crystal & symmetry & case & theory & remark & interatomic distance d_N–N from the defect N, averaged over 2 adjacent N atoms [Å] \\
\hline
β-trisilicon tetranitride & P6$_3$/m & N-on-Si antisite defect (N$_{Si}$), charge state -1, C1 symmetry & RPBE at r2SCAN's lattice & the defect has a further local mode, which wasn't calculated & 1.368 \\